At the level of a mean-field microkinetic model on r²SCAN+rVV10//rev-vdW-DF2 (worse than guessing on published processes), the EBCHDRu–purge–HCOOH–purge sequence for thermal ALD of Ru on a Ru(10-15) substrate (doses: 10 Pa for 2 s then 100 Pa for 10 s, with 5 s purges, PhEt: ethylbenzene, chd: 1,3-cyclohexadiene) (remark: this model missed its lab check; every site acts as a step edge in the model; the precursor already loosens a ligand as it lands; the model has no sink for the precursor's carbon, so any that stays limits growth; self-limited growth; not yet steady; growth that counts as self-limited may still rise with the dose) shows a net Ru GPC at 200 °C of 0.17 atoms/nm².